Calculated properties

crystal  system  method  remark  result
a-InGaZnO4 (cooling rate 270 K/ps)  Zn atom (bonded to 4 O; 3.27 Å from the defect) at an O vacancy (charge +2; the missing O was bonded to 1 Ga and 2 Zn; nearest metals Ga at 2.0 Å, Ga at 3.0 Å, Zn at 3.0 Å, Zn at 3.0 Å and Ga at 3.1 Å)  HSE06 on r2SCAN geometries  such values missed their lab check; a learned potential made the glass; includes a lasting rearrangement of the glass  quadrupole coupling C_Q of ⁶⁷Zn 25.0 MHz
amorphous In-Zn-O with In:Zn = 1:1  Zn atom (bonded to 4 O; 3.53 Å from the defect) at interstitial H (charge -1; as H on metal; nearest metals Zn at 1.7 Å, In at 1.9 Å, Zn at 2.5 Å, Zn at 3.2 Å and In at 3.3 Å)  r2SCAN  such values missed their lab check; a learned potential made the glass; usually not the lowest form at this charge  quadrupole coupling C_Q of ⁶⁷Zn -22.4 MHz; field-gradient asymmetry η 0.47